Computed values

- non-crystalline Ga-Zn oxide of metal composition Ga:Zn = 1:5, O atom (bonded to 1 Ga and 2 Zn; 1.83 Å from the defect) at interstitial H (charge +1; as a hydroxyl; nearest metals Zn at 2.4 Å, Ga at 2.5 Å, Zn at 2.6 Å, Ga at 2.6 Å and Zn at 2.8 Å): r2SCAN meta-GGA (remark: such values missed their lab check; a learned potential made the glass) C_Q(¹⁷O) 3.57 MHz, η (EFG) 0.68
- [MoOCl2(OH)3]²⁻, H⁺/[MoCl2(OH)4]²⁻ couple in aqueous solution: PBE0-D3(BJ)/SMD//B3LYP-D4 with no outer waters (remark: the same calculation in ωB97M-V/SMD missed its lab check; the method's mean absolute error on like measurements is 0.38 V) E° vs SHE -0.10 V
- Co [P6_3/mmc, hexagonal], under negative hydrostatic pressure: r2SCAN meta-GGA hydrostatic tensile stress at a mean linear strain of 0.8% 5.12 GPa, hydrostatic tensile stress at a mean linear strain of 2% 11.8 GPa, hydrostatic tensile stress at a mean linear strain of 4% 20.2 GPa, hydrostatic tensile stress at a mean linear strain of 6% 26.3 GPa
- amorphous In-Ga-Zn oxide (In:Ga:Zn = 5:1:6), Zn atom (bonded to 4 O; 3.83 Å from the defect) at interstitial H (charge +1; as a hydroxyl; nearest metals Zn at 2.4 Å, Ga at 2.6 Å, Zn at 2.6 Å, Zn at 2.7 Å and In at 2.8 Å): r2SCAN meta-GGA (remark: such values missed their lab check; a learned potential made the glass) zinc-67 quadrupolar coupling C_Q 9.8 MHz, η (EFG) 0.24